Simulation summary

PBE0 predicts that scheelite-type CaMoO4 [I41/a] has an elastic stiffness coefficient c33 of 122 GPa, an elastic stiffness coefficient c44 of 34.2 GPa and an elastic stiffness coefficient c66 of 42.6 GPa. Measurements on it find a C33 of 126 GPa (single crystal, 293 K), a C44 of 36.74 GPa (tetragonal, single crystal, 298 K) and a C66 of 45.1 GPa (single crystal).
rev-vdW-DF2 gives hexagonal Lu5In3 [P6_3/mcm] an a-axis lattice constant of 8.804 Å and a unit cell dimension c of 6.306 Å.
OFR2 predicts that γ′-Ni3Al [Pm-3m] has a cell volume per atom of 10.9 Å3/atom.
vdW-DF2 gives NaCl-type LaS (remark: the same as without the splitting, since it is a metal in vdW-DF2) a highest zone-centre mode frequency (LO/TO splitting included) of 232 1/cm.